Simulation summary

compound & case & functional & p contribution to the site's PAW-sphere spin magnetisation [electrons] \\
\hline
alpha-Al2O3 & point defect Be_{Al}, charge +2, spin 3/2, about C3 symmetry, nucleus: Be with 3 O at 1.58 Å, part of the defect, 2.84 Å from the atom with the most spin & hybrid DFT (HSE06) & -0.003 \\